Simulation summary

With DFT (r2SCAN), we obtain for Ar at the Σ11 (332)[1-10] STGB in bcc Mo (substituted for Mo where the boundary is most open, one solute atom per 0.93 nm² of grain boundary) (remark: this method missed its lab check) a segregation energy from a substitutional site in bulk Mo (negative if bound) of -1.92 eV. Calculations on interfacial Mg in the Mo(110)/Ta-TaN(0001) coincidence interface (Ta-terminated TaN, WC structure type) (solute at the most open of the Mo sites, 1.05 nm² of interface per solute, matching 15:14 surface unit cells, rotated 0.4°, TaN at 1.4% and -0.7% strain) with DFT (r2SCAN) (remark: not checked against measurements; an idealized interface, with no sites tried inside the TaN) yield a segregation energy from a substitutional site in bulk Mo (negative if bound) of 0.16 eV. With DFT (r2SCAN), we obtain for indium at the coincidence-lattice interface of molybdenum (110) with the (0001) face of β-phase Si3N4 (solute at the most open of the Mo sites, 1.05 nm² of interface per solute, matching 15:2 surface unit cells, rotated 19.5°, Si3N4 at 3.6% and 1.5% strain) (remark: not checked against measurements; an idealized interface, with no sites tried inside the Si3N4) a segregation energy from a substitutional site in bulk Mo (negative if bound) of -1.13 eV.